First-principles data

an adatom of Co on free-standing monolayer 2H-WSe2; rev-vdW-DF2 (remark: not checked against measurements); neutral-defect formation energy with μ_Co from hcp Co: 3.09 eV
Au_Se in free-standing monolayer 1T-PtSe₂; r2SCAN+rVV10 (remark: depends on the cell's size; a lower bound, as the guest's own compounds aren't counted; not checked against measurements); neutral dopant formation energy in Pt-rich conditions with fcc Au as the dopant reference: 1.71 eV; neutral dopant formation energy in Se-rich conditions with fcc Au as the dopant reference: 2.24 eV
a vacancy of Si in free-standing monolayer WSi2N4; rev-vdW-DF2 (remark: depends on the cell's size; not checked against measurements); formation energy when neutral (from diamond-structure Si): 8.66 eV
Sb on In's site in free-standing monolayer InSe; rev-vdW-DF2 (remark: its spin or shape changed in this method; not checked against measurements); ΔHf for q = 0 with solid Sb and solid In as reservoirs: 1.73 eV